We ran the RPA on formation and cohesion (on r2SCAN's orbitals) on cubic Tc1 V1 [No. 221] and found that its E_f (RPA) is -0.41 eV per atom. When orthorhombic C1 Cl1 N1 [No. 59] is calculated with HSE06+D3, the theoretical E_g (direct) is 7.39 eV, the calculated density is 1.66 g/cm³ and the E_compound − E_competing phases is 486 meV per atom. We ran r2SCAN+rVV10 on Bi2FeTe5 [P-3m1] and found that its highest magnetic moment on any atom is 3.37 Bohr magnetons, its J_s is 0.00 T and its energy of the lowest non-ferromagnetic order relative to the ferromagnetic state is -25 meV per magnetic atom. We ran DFT-r2SCAN on monoclinic Al4 Si1 W2 [No. 10] and found that its G-modulus is 130 GPa and its elastic modulus (E) is 313 GPa.